When a C atom (bonded to 2 F and C, and to Mo of the surface) of intact adsorbed hexafluorobutadiene on pristine Mo(110) (surface coverage 0.89 nm⁻²) is calculated with r2SCAN+rVV10 (remark: at best metastable, as a reacted form is lower), the min. C-F bond distance is 1.36 Å, the C-F bond length (max) is 1.39 Å, the carbon–carbon bond length is 1.52 Å, the interatomic distance of the C-Mo bond (adsorbate to substrate) is 2.13 Å and the Δz above the uppermost heavy atom of the adsorbate-free surface is 2.1 Å. When the reaction GeH3* → GeH2* + H* (decomposition of an adsorbed fragment; the group's H moves to a surface Si atom that is three or more bonds from its site, and its Ge atom bonds to a surface Si atom that is two bonds from its site) at the two atoms of one dimer (Si-GeH3 and Si-H) on otherwise clean Si(001)-2×1, with one C atom just under the site (2.36 nm² cell) is calculated with rev-vdW-DF2//r2SCAN+rVV10 (remark: not checked against measurements; other bonds change too), the energy change of the reaction is -1.44 eV. When the etch step (*O)2SiF2 + H2(g) → (*O)SiHF2 + *OH (H2 breaking the Si-O back bond) on geminal-silanol-terminated α-quartz SiO2(0001) (9.7 OH nm⁻²) (computational cell spanning 1.44 nm² in the surface plane) is calculated with HSE06-D3(BJ)//r2SCAN+rVV10 (remark: not checked against measurements), the pre-reaction adsorption energy (negative = favorable) is -0.09 eV, the product energy relative to the separated reactants is 0.97 eV and the energy of reaction from isolated reactants to product at the most favorable site sampled is 0.82 eV. We ran r2SCAN with half a core hole on a hydroxyl's O at interstitial H (charge +1) in amorphous In-Ga-Zn oxide (In:Ga:Zn = 2:1:2) (remark: such values missed their lab check; a learned potential made the glass; some sites aren't minima in HSE06; some sites include a lasting rearrangement of the glass) and found that its average defect-induced shift in the oxygen K-edge absorption onset over 14 sites, each referenced to the same atom without the defect is 1.87 eV, its O K-edge absorption onset shift relative to the same atom without the defect, minimum over 14 sites is 1.30 eV, its O K-edge absorption onset shift relative to the same atom without the defect, maximum over 14 sites is 2.62 eV, its 1σ(ΔE_onset) for O K-edge absorption over 14 sites is 0.46 eV, its O K-edge onset shift relative to the same atom without the defect, averaged over the 3 sites bonded to 2 In and 1 Zn is 1.94 eV and its O K-edge onset shift relative to the same atom without the defect, averaged over the 3 sites bonded to 1 In and 1 Zn is 1.53 eV. When a hydroxyl's H at interstitial H (charge -1; with two electrons trapped on metals) in amorphous In-Zn oxide (In:Zn = 1:1) is calculated with LAK on r2SCAN geometries (remark: such values missed their lab check, which had only other elements; a learned potential made the glass; most sites may ionize in a larger cell; some sites aren't minima in HSE06; most sites include a lasting rearrangement of the glass; most sites are probably less stable than at charge +1), the arithmetic mean of the ²H C_Q magnitudes at 16 sites is 0.225 MHz, the lowest absolute value of C_Q(²H) across 16 sites is 0.127 MHz, the ²H C_Q magnitude (max. of 16 sites) is 0.291 MHz, the 1σ dispersion in the magnitude of C_Q (e²qQ/h) for ²H over 16 sites is 0.060 MHz, the unsigned quadrupolar coupling C_Q of the ²H nucleus, average of the 6 sites where its oxygen atom has bonds to 2 In and 1 Zn is 0.216 MHz and the size of the quadrupole coupling C_Q of ²H (mean over the 5 sites where its O is bonded to 3 In) is 0.253 MHz. We ran r²SCAN on wurtzite AlN co-doped with Ca (16.7% of cation sites) and V (8.33% of cation sites) (zero stress, one Al36Ca8V4N48 special quasirandom structure (SQS), single-domain) (remark: the same calculation in r2SCAN+rVV10 missed its lab check) and found that its piezoelectric coefficient d33 is 8.1 pm/V, its piezoelectric coefficient d31 is -3.3 pm/V, its piezoelectric coefficient d15 is -4.3 pm/V and its d33,f piezo coefficient of a clamped thin film (c-axis direction) is 5.31 pm/V. When gaseous AlBr3(OMe2) (name: tribromo(dimethyl ether)aluminium) is calculated with ωB97M-V without VV10//ωB97X-D3(BJ), the μ_tot is 6.31 D. We ran HSE06-D3//r2SCAN+rVV10 on HO2 on hydroxylated α-Al2O3(0001) with 15.3 bridging OH per nm² (coverage 0.73 × 10¹⁴ cm⁻², molecular state) (remark: not checked against measurements) and found that its electronic adsorption energy ΔE_ads, exothermic negative is -0.92 eV. When the K + Cd system (two neutral atoms in free space) (lowest electronic state found, classical scattering, repulsive part of the potential, vs. center-of-mass energy) is calculated with scalar-relativistic LDA (remark: not checked against measurements), the transport cross section at 100 eV is 4.26 Å², the transport cross section at 300 eV is 2.54 Å², the transport cross section at 1000 eV is 1.36 Å² and the transport cross section at 3000 eV is 0.673 Å². When the reaction Ru(C2H5)Cp(CO)2* + O* → Ru(cyclo[CCHCHCHCH])(C2H5)(CO)2* + OH* on Ru(0001) precovered with 7.5 O per nm² (1.59 nm² cell) is calculated with rev-vdW-DF2 (remark: this method missed its lab check on clean surfaces' barriers; an adsorbed state may be short-lived; a lower minimum lies just before the saddle), the activation energy relative to the separately adsorbed reactants is 0.45 eV. We ran HSE06 on r2SCAN geometries on an O atom (bonded to 3 In and 1 Ga; 2.69 Å from the defect) at interstitial H (charge -1; as a hydroxyl; nearest metals In at 2.4 Å, In at 2.6 Å, In at 2.7 Å, In at 2.8 Å and Ga at 3.1 Å) in a-In-Ga-O (cation ratio In:Ga = 2:1) (remark: such values missed their lab check; a learned potential made the glass; metals trap two of the electrons, and in HSE06 such forms are almost never as stable as charge +1; the sign means little, as η is near 1) and found that its ¹⁷O quadrupole coupling C_Q (eQV_zz/h) is -1.12 MHz. When the reaction Zn* + Cl* + H(Me2amd)(g) → Zn(Me2amd)* + HCl(g) (Me2amd = N,N'-dimethylacetamidinate) at a top Zn atom (originally bonded to 4 Cl) on δ-ZnCl2(100) (1.82 nm² cell) is calculated with r2SCAN+rVV10 (remark: not checked against measurements), the reaction energy of the ligand's uptake is 0.29 eV. We ran G0W0@r2SCAN + r2SCAN relaxation energies on molybdenum at an interstitial site in CuAu-ordered GaAlAs2 (ordered phase of the alloy) (remark: a lower state may be missing; less sure for a partly filled d or f shell; not converged with the cell's size; not checked against measurements) and found that its (+1/0) charge transition level above the VBM is 0.96 eV. We ran r²SCAN on an O atom (bonded to 4 In at 2.16 to 2.29 Å) in amorphous In-Ga-Zn oxide (In:Ga:Zn = 3:1:1) (defect-free, quenched sample 4) (remark: such values missed their lab check; a learned potential made the glass) and found that its ¹⁷O quadrupole coupling C_Q (eQV_zz/h) is 1.91 MHz and its electric-field-gradient (EFG) asymmetry η is 0.26. We ran GGA-PBEsol on RP Sr3Ti2O7 ((001) film at +1% biaxial strain, space group Fmm2, the ideal Ruddlesden-Popper cell's axes a ≤ b) (remark: not checked against measurements; functionals disagree on whether it's polar; its symmetry isn't settled) and found that its mean Ti polar displacement along the a axis is 0.027 Å, its mean Ti polar displacement ⟨ub⟩ is 0.027 Å and its site-averaged Ti polar displacement δc is 0.000 Å. When lithium at an interstitial site in ZnSe is calculated with DD-RSH-CAM + a hydrogenic model with r2SCAN's band mass (remark: a lower state may be missing; this method missed its lab check), the (+1/0) charge transition level above the VBM is 3.06 eV and the (+1/0) charge transition level below the CBM is 0.02 eV. Measurements on ZnSe (F-43m) find a defect level below the conduction band of 26 meV (for Li, interstitial donor).